kagome metal CsTi$_3$Bi$_5$ by r2SCAN+rVV10 => net spin moment 0.00 μ_B/atom
trigonal BiMn$_2$O$_6$ [P$\bar{3}$1m, trigonal] by r2SCAN+U => net spin moment 0.59 μ_B/atom
rhombohedral AcThN$_2$ [R$\bar{3}$m, rhombohedral] by r2SCAN meta-GGA => net spin moment 0.00 μ_B/atom
orthorhombic Ni$_5$Al$_3$Si$_7$ [Cmmm, orthorhombic] by r2SCAN meta-GGA => net spin moment 0.00 μ_B/atom